Calculated properties

According to r2SCAN+rVV10, the (010) CsRb₂AuPb₂Sn₂ surface in Pmmn has a surface energy of 0.35 J/m2.